Simulation summary

Calculations on substrate-free 1L h-BN with one adsorbed Sc atom with r²SCAN+rVV10 (remark: the conduction band edge is a weakly bound state; such values missed their lab check) yield a (+2/+1) level's depth below the conduction band minimum of 6.54 eV and a (+1/0) level's depth below the conduction band minimum of 3.18 eV.